DFT results

compound	symmetry	system	theory	remark	ΔH_f [eV per atom]	observed
tetragonal CsBaAs	P4/nmm, #129	-	LDA	doubtful: it includes the strain energy of another functional's geometry	-0.76	-
scheelite-type PbWO4	I41/a	started as I41/a	HSE06	doubtful: it includes the strain energy of another functional's geometry	-1.88	formation enthalpy = -1121 kJ/mol (298 K)
tetragonal YHfGe	P4/nmm, #129	-	MS0	-	-0.72	-
HgIn4As4Te	R3m	-	HSE06	-	-0.33	-
tetragonal SrAgZnGa2	I-4m2, #119	-	PBEsol	-	-0.35	-
rhombohedral LaZnSbN	R3m, #160	-	PBEsol	-	-0.73	-
monoclinic IrSnTe4	C2/m, #12	-	r²SCAN+SOC	doubtful: it includes the strain energy of another functional's geometry	-0.24	-
tetragonal BaCaMg	I4mm, #107	-	PBEsol	-	-0.04	-